Calculated properties

When Sn5SiO3 (space group P21) (gap: HSE06, wavelength: 365, period: 100, width: 30, height: 150) is calculated with Meep, on PBEsol, the wire-grid polarizer extinction ratio at 365 nm is 29.9 dB and the transmission of the wire grid at 365 nm is 66 %.
When Li2Rh3Si5 (space group P4/mnc) is calculated with a learned potential, on a structure that the potential relaxed and DFT didn't, the volume of the MLFF-optimized structure without DFT optimization is 14.69 A^3/atom, the energy of formation ΔEf from a machine-learned interatomic potential at the geometry optimized with that potential rather than DFT is -0.483 eV/atom and the MLIP energy above competing phases (MLIP-relaxed structure, no DFT relaxation) is 113 meV atom⁻¹.
We ran Boltzmann equation in PET-MAD, on a structure that the potential relaxed and DFT didn't on Li2Mg6O7 (space group Fm-3m) (temperature: 300) and found that its relative coherence contribution to the lattice thermal conductivity at room temperature (BTE, machine-learned potential) is 7.90 %, its relative weight of the four-phonon channel in the scattering of phonons that carry heat, from MLIP-based Boltzmann transport at room temperature is 3.9 %, its thermal-conductivity-weighted median phonon mean free path at room temperature from the BTE with a machine-learning interatomic potential is 33.0 nm, its lattice contribution to the a-axis thermal conductivity at room temperature (MLFF + BTE) is 8.86 W/(m·K), its bb component of the lattice thermal conductivity tensor at room temperature (BTE with MLIP force constants) is 8.86 W/(m·K) and its κL,c(300 K) from MLIP + phonon BTE is 8.86 W/(m·K).
We ran DFT-r2SCAN on the PON(10-11) surface (space group R32) and found that its E_vac − E_VBM is 8.01 eV.
We ran DFT-PBEsol on B9C2N9 (space group R3m) and found that its shear modulus is 398 GPa and its Young modulus is 891 GPa.
When CsHgInSe3 (space group C2/c) is calculated with DFT-r2SCAN, the density is 5.57 g/cc, the E_hull (compound itself excluded from the hull) is -1 meV atom⁻¹ and the cohesive energy per atom is 2.72 eV/atom.
When Ta4Ge4As3Se (space group P4mm) is calculated with DFT-r2SCAN, the mean atomic volume is 17.1 A^3/atom.
We ran a fit to the RPA's screening (on r²SCAN's bands) on Bi4Au2O9 (space group P-421c) and found that its screening parameter μ is 1.32 Å⁻¹.
We ran G0W0 from r²SCAN (with r²SCAN's spin-orbit coupling added) on ZnGa2GeN4 (space group Pmc21) and found that its calculated lowest direct G₀W₀ quasiparticle gap including SOC is 3.29 eV and its calculated energy of the minimum direct gap above Eg in G₀W₀ with SO coupling is 0.00 eV.
When the CuS2(201) surface (space group Pnnm) is calculated with r²SCAN+rVV10, the γ_surf is 0.61 J m⁻².
When ThVN3 (space group R3c) (temperature: 300) is calculated with DFT-r2SCAN, the c-axis lattice thermal conductivity at room temperature from the Boltzmann transport equation with r2SCAN is 5.17 W/(m·K).
When the In4ZrTiSe10(001) surface (space group P1) is calculated with r²SCAN+rVV10 (remark: may be polar), the γ_surf is 0.40 J m⁻².